Computed values

GaAs (gallium monoarsenide) / PBEsol (partly with r²SCAN force constants) + Boltzmann transport (3- and 4-phonon scattering) (remark: only informally compared with measurements) / lattice thermal conductivity at 300 K without isotope scattering: 36.7 W/mK
amorphous multicomponent oxide with In, Ga and Zn cations in a mole ratio of 2:1:1, O atom (neighbours Ga at 1.84 Å (which has 4 O), In at 2.15 Å (5 O), In at 2.16 Å (6 O); 3.11 Å from the defect) at an O vacancy holding one H (charge -1; as H on metal; the missing O was bonded to 2 In and 1 Ga; nearest metals Ga at 1.5 Å, In at 1.7 Å, In at 2.3 Å, Ga at 3.8 Å and In at 3.9 Å) / DFT (r2SCAN) (remark: such values missed their lab check; a learned potential made the glass; metals trap two of the electrons, and in HSE06 such forms are almost never as stable as charge +1) / ¹⁷O quadrupole coupling constant (C_Q): -4.01 MHz / EFG tensor asymmetry: 0.77
bare Ru(0001), Si atom (bonded to 3 Ru of the surface) of reacted SiI4 (split into Si (on Ru) and 4 × I (on Ru)), coverage 0.99 per nm² / r²SCAN+rVV10 (remark: other products may be lower) / closest Si–Ru contact distance to the surface: 2.30 Å / maximum Si–Ru bond distance to the substrate: 2.58 Å / height above the topmost non-hydrogen atom of the adsorbate-free surface: 1.8 Å
a 3-layer stack of WSe2 in AbA CaC AcA stacking, sites lettered from the bottom, anions in capitals / HSE06 on r²SCAN+rVV10 geometries (remark: not checked against measurements) / Γ-point valence band edge referenced to the upper vacuum level: -5.294 eV / proportion of the valence-band-edge state localised in layer 1 from the bottom: 24 % / proportion of the valence-band-edge state localised in layer 2 from the bottom: 57 % / proportion of the valence-band-edge state localised in layer 3 from the bottom: 19 % / conduction band minimum at 0.53 of the way along Γ–K relative to the top vacuum level: -3.546 eV / layer 1 character of the conduction-band minimum (bottom layer = 1): 17 %
a-SiO2 (4.1 OH/nm²), band of the skeletal bend at CH bonded to two C and Hf (mixed with the bend of CH bonded to two C and Hf; skeletal bend at Hf bonded to five C, N and two O; 2 modes per cell) at the reacting site after the step O-H* + O-Hf(C5H5)(NMe2)2* → (O)2Hf(C5H5)(NMe2)* + HNMe2 (earlier: HfCp(NMe2)3 binds at O-H and loses NMe2 as HNMe2), slab model with a cell area of 1.5 nm² / r²SCAN+rVV10 (remark: one small patch, and a learned potential made the glass; the product may have lower forms) / weight of the assigned motion in the band: 51 %
gas-phase EI fragmentation pathway ScOBr + e⁻ → ScBr + O⁺ + 2e⁻ / ωB97M-V//ωB97X-D3(BJ) (remark: not checked against measurements; a ground state's spin is unsure) / thermochemical threshold at 0 K: 20.84 eV
an isolated pair of neutral Sb and La atoms, lowest electronic state found, classical scattering by the repulsive part of the potential, by centre-of-mass energy / scalar-relativistic PBE0 (remark: not checked against measurements) / elastic momentum-transfer cross section Q_m at 100 eV: 6.24 Å² / elastic momentum-transfer cross section Q_m at 300 eV: 3.86 Å² / elastic momentum-transfer cross section Q_m at 1000 eV: 2.13 Å² / elastic momentum-transfer cross section Q_m at 3000 eV: 1.14 Å²
bare α-Al2O3(0001), surface O atom (bonded to 5 Al; 2.1 Å below the adsorbate-free surface's top heavy atom; one of 3 alike) beside reacted GeCl4 (split into Cl3Ge (on Al and O) and Cl (on Al)), coverage 0.73 per nm² / r²SCAN+rVV10 (remark: other products may be lower) / O-Al bond length (min): 1.88 Å / longest O–Al bond length: 2.24 Å
aqueous conversion of [Ce(C3H3O4)(OH)(H2O)6]²⁺ (square antiprismatic, singlet, ligand bound by 1 carboxyl O, protonated at carboxyl O) to [Ce(C3H3O4)(OH)(H2O)6]²⁺ (tricapped trigonal prismatic, singlet, ligand bound by 2 carboxyl O, protonated at carboxyl O), ligand, in any protonation state: malonate / r²SCAN-D4/SMD//B3LYP-D4 with no outer waters (remark: not checked against measurements) / standard free energy change ΔG° at 25 °C: 2.6 kJ/mol
beta-trisilicon tetranitride, substitutional Ge impurity at the Si site, total spin moment of 0 μB in the 0 charge state and 1 μB in the -1 charge state / hybrid DFT (HSE06) (remark: one charge is never the lowest (negative U); such values missed their lab check) / energy released on relaxing charge state 0 from the equilibrium geometry of charge state -1 to its own: 1.67 eV / Huang–Rhys factor S for relaxation in charge state 0 from the geometry of charge state -1: 35 / accepting-mode phonon energy ħΩ for charge state 0, along the 0/-1 configuration coordinate: 43 meV / accepting-mode phonon energy ħΩ for charge state -1, along the 0/-1 configuration coordinate: 40 meV / PL FWHM (0 K, hole capture, initial charge -1): 0.70 eV
otherwise H-covered Si(001)-2×1, with one As atom in the nearest like top site that isn't bonded to the site, reaction SiHCl3(g) → SiHCl2* + Cl* (dissociative adsorption) at the two atoms of one dimer (bare Si and bare Si), no H on As, 2.36 nm² cell / r²SCAN+rVV10 / Si-Si bond length of the newly formed bond in the product: 2.34 Å / Cl-Si bond length of the newly formed bond in the product: 2.08 Å
GaN (gallium mononitride), interstitial O, charge -1, spin 1/2, about Cs symmetry, nucleus: Ga with 4 N at 1.83 to 1.97 Å, 1.83 Å from the atom with the most spin / hybrid DFT (HSE06) (remark: this charge is never the stable one; the sign means little, as η is near 1) / e²qQ/h for ⁶⁹Ga: -23.4 MHz / asymmetry parameter of the electric-field-gradient (EFG) tensor: 0.91
gaseous SnCl(NMe2)2, name: chlorobis(dimethylamido)tin / ωB97M-V//ωB97X-D3(BJ) / N 2p component of the MO hosting the attached electron after geometry relaxation of the anion: 65 % / H 1s component of the MO hosting the attached electron after geometry relaxation of the anion: 16 % / Sn 5s component of the MO hosting the attached electron after geometry relaxation of the anion: 7 % / Sn 5p component of the MO hosting the attached electron after geometry relaxation of the anion: 5 % / root-mean-square radius of the excess electron's orbital at the optimized anion geometry: 2.0 Å
gas-phase reaction Mo(Me-amd)3 → Mo(Me-amd)2 + Me-amd, Me-amd: N,N'-dimethylacetamidinato / a collision-limit estimate on ωB97M(2)//PBE0-D3(BJ) (remark: not checked against measurements) / upper bound on log10(k∞/s⁻¹) at 200 °C: -19.7 / upper bound on log10(k∞/s⁻¹) at 300 °C: -12.8 / upper bound on log10(k∞/s⁻¹) at 400 °C: -7.9
ordered In0.125Al0.875N in Cm, No. 8, substitutional Mg impurity at the Al site, ordered-alloy cell, site 2a, N coordination number 4, mean interatomic distance to these N atoms 1.91 Å / DD-RSH-CAM (remark: this method missed its lab check on levels) / emission FWHM at 300 K for electron capture in charge state 0: 0.55 eV
wurtzite-type CoO(0001) surface with a bridging OH coverage of 5.7 nm⁻² (model of the native oxide of Co), reaction [C6H5N]H* + MoCl5 → [C6H5N]MoCl4* + HCl at a full inhibitor layer of aniline (bound by aniline + OH* → C6H6N* + H2O; 3.6 per nm²), 1.40 nm² periodic slab model / r²SCAN+rVV10 (remark: not checked against measurements; the separated products may be too high) / reaction energy from the separated reactants to the separated products: -0.10 eV
aqueous-phase Si–C bond cleavage by H2O in Si(OH)3-CH2SiH3 (SiC or SiCO cluster model), neat H₂O, associative path, 3 added explicit H₂O / ωB97M-V/C-PCM//B3LYP-D4 (remark: this method missed its lab check) / Gibbs free energy of the reactant complex relative to the separated reactants at 25 °C: 10.4 kJ/mol / Gibbs free energy of the intermediate (adduct) relative to the separated reactants at 25 °C: 116.2 kJ/mol / free energy of the second transition state (Si–C bond breaking, 2 hydrogen transfers) with respect to the isolated reactants at 25 °C: 191.3 kJ/mol / Gibbs free energy change from the separated reactants to the product complex at 25 °C: -68.5 kJ/mol
gas-phase dissociative ionization e⁻ + GeH(NMe2) → Ge(NMe2)⁺ + H + 2 e⁻ / ωB97M-V//ωB97X-D3(BJ) (remark: not checked against measurements) / thermochemical threshold at 0 K: 9.34 eV
cyclo[CH2CH2CH2CHCH](a) → cyclo[CH2CH2CHCHCH](a) + H(a) step on an Al3Ta(110) slab with Al termination / rev-vdW-DF2 / length of the breaking C-H bond in the transition state: 1.60 Å / magnitude of the imaginary frequency at the transition state in the rigid-slab approximation: 874 1/cm / net Bader charge of the adsorbate at the transition state: -1.27 e / zero-point energy correction to the forward activation energy: -0.21 eV
bare W(110) vs. amorphous Si3N4 (4.3 nm⁻² NH2, 4.3 nm⁻² NH), initial uptake of MoCl5 after the inhibitor pyrrole (100 Pa; a layer with a one-molecule gap in each cell wherever it stays), precursor supplied at 10 Pa / transition-state theory on optB88-vdW//r²SCAN+rVV10 (no better than guessing on published processes) (remark: r2SCAN+rVV10 missed its lab check on sticking probabilities; first steps on ideal surfaces, not a film's selectivity; one patch of a glass that a learned potential made; the limits are for a further step that takes 1 s or no time; the slab has a lower form; this approach missed its lab check on selectivity; uptake on Si3N4 is rough; uptake on W(110) is rough) / lower bound on the uptake rate on W(110) relative to that on Si3N4 at 550 °C, as log10: -1.1 / upper limit of the common logarithm of the uptake rate on W(110) divided by that on Si3N4, 550 °C: 0.4
V_O defect in amorphous In-Ga-Zn oxide, In/Ga/Zn = 1/4/1, realization no. 8 of the 174-atom cell / r²SCAN + transition-state theory (remark: a learned potential made the glass; not checked against measurements) / activation energy of diffusion for the defect in the +2 charge state, 100–400 °C: 1.07 eV / log₁₀(D₀ / cm² s⁻¹) for charge state +2, 100–400 °C: -1.7
OH on Se's site in free-standing monolayer PdSe2 (pentagonal) / dielectric-dependent range-separated hybrid r²SCAN (remark: such values missed their lab check) / (+/0) defect level above the top of the valence band: 0.50 eV / donor ionization energy (+/0): 2.30 eV / charge-state transition energy E(+1/0) on the absolute vacuum scale: -5.80 eV / acceptor ionization energy (0/-): 1.66 eV / (0/-) defect level below the bottom of the conduction band: 1.14 eV / charge-state transition energy E(0/-1) on the absolute vacuum scale: -4.64 eV
gas-phase reaction Ti(CH2Ph)Cl3 → TiCl3 + CH2Ph / r²SCAN-D4//PBE0-D3(BJ) / reaction enthalpy for bond cleavage at 298 K: 184.2 kJ/mol
a Si dangling bond (backed by three C) near the interface of SiO2 on the polar faces of 4H-SiC (model 2), 0.7 Å into the 4H-SiC from interface 1, the Si face, (0001), of 4H-SiC against SiO2, total charge 0, reaction: Si• + H2 → Si-H + H / hybrid DFT (HSE06) (remark: one path at one site in one model; this method missed its lab check) / forward activation energy: 0.61 eV / E_a,rev: 0.04 eV / reaction energy: 0.57 eV